bare, siloxane-bridged (0001) surface of α-quartz SiO2, reaction SiH2(NEt2)2 → SiH2(NEt2)* + NEt2* (dissociative adsorption), 1.44 nm² surface cell by r²SCAN+rVV10 (remark: another bond may react more easily; may be largely strain) -> final length of the Si-O bond formed in the reaction 1.66 Å, final length of the N-Si bond formed in the reaction 1.72 Å